Calculated properties

We ran a learned potential, at 300 K with vibrations, on a structure that the potential relaxed and DFT didn't on monoclinic CrHo<sub>2</sub>O<sub>6</sub> (No. 15) and found that its volume at 300 K with vibrations by a learned potential is 12.21 Å³ per atom. When Hg4(BF4)F (Cm) is calculated with optB86b-vdW, the calculated band gap is 1.19 eV. We ran HSE on tetragonal TiBe<sub>2</sub>O<sub>4</sub> (No. 122) and found that its calculated band gap is 4.47 eV. When AlB2-type YB<sub>2</sub> is calculated with PBEsol with the coupling to phonons, the Sommerfeld coefficient γ is 3.16 mJ/(mol K²). When tetragonal BePd<sub>3</sub> (No. 123) is calculated with r²SCAN, the volume is 13.0 Å³ per atom. When 1T-PtS2 (P-3m1) is calculated with r²SCAN+rVV10, the hole mass in the heaviest direction is 0.81 mₑ, the holes' distance to the next band at their edge is 1.02 eV, the electrons' least distance to the next band, among the states near their edge is 0.88 eV, the holes' least distance to the next band, among the states near their edge is 0.92 eV and the mean electron mass within the layers is 0.34 mₑ. We ran r²SCAN on hexagonal Ni<sub>2</sub>Ac (No. 191) and found that its magnetic moment is 0.00 μB per atom. When marcasite-type OsSb<sub>2</sub> is calculated with r²SCAN, the electronic permittivity by r2SCAN is 18.19. When monoclinic ZnSrSi<sub>2</sub>O<sub>6</sub> (No. 15) is calculated with r²SCAN, the magnetic moment is 0.00 μB per atom. We ran r²SCAN on hexagonal Zn<sub>2</sub>LuKGe<sub>2</sub> (No. 187) and found that its calculated band gap is 0.00 eV. When hexagonal InPdTb (No. 189) is calculated with a learned potential, quasi-harmonic to first order, on a structure that the potential relaxed and DFT didn't, the mean linear thermal expansion at 300 K by a learned potential is 11.4 10⁻⁶/K, the mean linear thermal expansion from 300 to 1000 K by a learned potential is 11.6 10⁻⁶/K, the mean Grüneisen parameter at 300 K by a learned potential is 1.78, the thermal pressure coefficient at 300 K by a learned potential is 3.36 MPa/K, the thermal expansion along a at 300 K by a learned potential is 11.0 10⁻⁶/K and the thermal expansion along b at 300 K by a learned potential is 11.0 10⁻⁶/K. When rhombohedral MnCoCa<sub>2</sub>O<sub>6</sub> (No. 148) is calculated with r²SCAN+U, the calculated band gap is 0.40 eV. We ran GGA-PBE on tetragonal Ga<sub>2</sub>YbCa<sub>2</sub>H<sub>2</sub> (No. 139) and found that its magnetic moment is 0.00 μB per atom. When LiLuTl2 (P4/mmm) is calculated with r²SCAN, the formation energy is -0.33 eV per atom. We ran r²SCAN on LiAg3 (I4/mmm) and found that its formation energy is -0.12 eV per atom. When hexagonal Al<sub>3</sub>Li (No. 194) is calculated with r²SCAN, the resistivity at 300 K of a square wire 8 nm wide in r2SCAN is 11.9 μΩ cm.